When the reaction Ir(EtCp)(cod)* → Ir(cyclo[CCH2CH2CHCHCH2CH2CH])(EtCp)* + H* on Ir(211) precovered with 7.7 O per nm² (1.82 nm² cell, cod: 1,5-cyclooctadiene) is calculated with harmonic transition-state theory on rev-vdW-DF2 (remark: this method missed its lab check on clean surfaces' barriers; the barrier may be too high, as the path starts above the reactants' lowest state; any barrier to entering the layer is left out; may be too fast, as any rise to the separated fragments isn't counted), the log₁₀ of the reaction probability per gas-surface collision at 300 °C, without blocking by the layer is -2.0.

When the reaction Rh(Me-amd)(CO)2* → Rh(CH3NC(CH3)NCH2)(CO)2* + H* on Rh(111) precovered with 10.2 Si per nm² (1.57 nm² cell, Me-amd: N,N'-dimethylacetamidinate) is calculated with harmonic transition-state theory on optB88-vdW//rev-vdW-DF2 (remark: the same calculation in rev-vdW-DF2 missed its lab check on clean surfaces' barriers; may be too fast, as any rise to the separated fragments isn't counted), the log10 of the reactive uptake coefficient per gas-surface collision at T = 300 °C is 0.0.

When the reaction Al(CH3)2Cl* → Al(CH3)Cl* + CH3* on Al/Co-terminated CoAl(110) precovered with 6.6 CH3 per nm² (0.91 nm² cell) is calculated with harmonic transition-state theory on rev-vdW-DF2 (remark: this method missed its lab check on clean surfaces' barriers; the barrier may be too high, as the path starts above the reactants' lowest state; the saddle has no imaginary mode on a rigid slab; may be too fast, as any rise to the separated fragments isn't counted), the log₁₀ of the reaction probability per gas-surface collision at 300 °C, without blocking by the layer is -10.7.

We ran harmonic transition-state theory on rev-vdW-DF2 on the reaction H2O* → OH* + H* on Si-terminated Mo3Si(110) precovered with 17.7 O per nm² (1.35 nm² cell) (remark: this method missed its lab check on clean surfaces' barriers; the layer has a lower arrangement that the search missed; the barrier may be far too high, as the path may not begin at the reactant's lowest pose; the surface itself rearranges; counts from the reactant's rearranged layer; the top may be too high, as its layer is in a higher form than the reactant's; may include a further rebuilding of the surface; only an estimate, as no saddle converged; may be too fast, as any rise to the separated fragments isn't counted) and found that its log₁₀ of the reaction probability per gas-surface collision at 300 °C, without blocking by the layer is -10.6.

When the reaction SiH2I2* → SiHI2* + H* on Ru/Si-terminated CsCl-type RuSi(110) precovered with 7.2 Cl per nm² (surface cell area 0.97 nm²) is calculated with harmonic transition-state theory on optB88-vdW//rev-vdW-DF2 (remark: the same calculation in rev-vdW-DF2 missed its lab check on clean surfaces' barriers; the surface itself rearranges; the layer rearranges into a higher form than its reference, and a lower one may exist; any barrier to entering the layer is left out), the log₁₀ of the reaction probability per gas-surface collision at 300 °C, without blocking by the layer is -6.8.

When the reaction Ni(CH2CHCH2)(Cp)* → Ni(CH2CCH2)(Cp)* + H* on Si-terminated NiSi2(111) precovered with 5.2 I per nm² (1.15 nm² cell) is calculated with harmonic transition-state theory on r²SCAN+rVV10//rev-vdW-DF2 (remark: the same calculation in rev-vdW-DF2 missed its lab check on clean surfaces' barriers; any barrier to entering the layer is left out; may be too fast, as any rise to the separated fragments isn't counted), the log₁₀ of the reaction probability per gas-surface collision at 300 °C, without blocking by the layer is -2.9.

We ran harmonic transition-state theory on r²SCAN+rVV10//rev-vdW-DF2 on the reaction TiCpCl3* → TiCl3* + (Cp)* on Al-terminated Al3Ti(110) precovered with 7.1 CH3 per nm² (surface cell area 1.4 nm²) (remark: the same calculation in rev-vdW-DF2 missed its lab check on clean surfaces' barriers; the layer has a lower arrangement that the search missed; the program warned about an electronic state; the layer rearranges into a lower form than its reference; the search may have missed a lower arrangement of the layer; the layer is metastable; only an estimate, as no saddle converged; may be too fast, as any rise to the separated fragments isn't counted) and found that its log₁₀ of the reaction probability per gas-surface collision at 300 °C, without blocking by the layer is -30.4.

When SiH3N(CH3)2* → SiH2N(CH3)2* + H* on F-precovered, Si-terminated NbSi2(10-12) (16.3 F/nm²) (surface cell area 1.53 nm²) is calculated with harmonic transition-state theory on optB88-vdW//rev-vdW-DF2 (remark: the same calculation in rev-vdW-DF2 missed its lab check on clean surfaces' barriers; the layer has a lower arrangement that the search missed; the surface itself rearranges; the layer rearranges into a higher form than its reference, and a lower one may exist; may include a further rebuilding of the surface; may be too fast, as any rise to the separated fragments isn't counted), the log₁₀ of the reaction probability per gas-surface collision at 300 °C, without blocking by the layer is -8.1.